Simulation summary

| formula | space group | functional | ρ [g/cm³] | energy above the convex hull of competing phases [meV per atom] | cohesive energy (E_coh) [eV atom⁻¹] |
|---|---|---|---|---|---|
| monoclinic Al3 H1 O5 | No. 9 | DFT-r2SCAN | 3.75 | 38 | 5.94 |